formula & space group & system & method & remark & result \\
\hline
Mg3HgAu2 & P4/mmm & on the lattice of Mg3IrAu2 & HSE06 & - & calculated bandgap energy 0.00 eV \\
TiGeO4 & I-4m2 & - & evGW0@r²SCAN & - & calculated bandgap energy 4.93 eV \\
Ca3Re2O7 & I4/mmm & - & PBEsol & - & incompressibility 188 GPa \\
Ga3BAs4 & P3m1 & - & MACE-MPA-0 (machine-learned potential) & - & E_f -0.10 eV atom⁻¹ \\
CoV & Pm-3m & -1% uniaxial strain along [110] & PBEsol & - & orbital contribution to the magnetic moment of the most magnetic element 0.037 μB; strain energy 0.666 meV per atom; uniaxial normal stress (compression negative) -1.800 GPa \\
cubic indium germanate & - & -0.75% biaxial strain in the (111) plane & HSE06 & - & unit cell dimension a 9.704 Å; crystallographic density D_x 7.080 g/cm^3; nearest-neighbor distance averaged over all atoms 1.935 Å; minimum distance from Ge to its nearest neighbors 1.866 Å; first-shell Ge bond distance (max.) 1.896 Å; lattice strain perpendicular to the (111) planes 0.861 % \\
CsTiSe2 & C2/c & - & PBEsol & - & volume per atom 34.0 Å³ per atom \\
ScMn2Zn4 & I4/mmm & - & r2SCAN & not the ground state & elastic tensor component C13 46.72 GPa; elastic tensor component C33 156.9 GPa; elastic tensor component C44 43.46 GPa; largest atomic spin magnetic moment 3.841 μB; ν (Hill average) 0.262; speed of sound (longitudinal, polycrystalline) 4.987 km s⁻¹ \\
Lu6In2N & Fm-3m & on the lattice of Sc6In2N & HSE06 & - & calculated bandgap energy 0.00 eV \\
MnFe3PtNi & Pmm2 & at 2.5 GPa & HSE06 & - & magnetic moment 2.31 μB/atom \\
Al3ScO6 & R-3 & - & MACE-MPA-0 (machine-learned potential) & - & elastic tensor component C44 106.1 GPa; ν (Hill average) 0.322; speed of sound (longitudinal, polycrystalline) 8.818 km s⁻¹; aggregate shear-wave velocity V_S 4.515 km s⁻¹; θ_D from the mean sound velocity 701.0 K \\
ScGe3 & Cmcm & - & PBEsol & - & average DOS within approximately ±0.2 eV of the Fermi level 0.349 states/eV per atom \\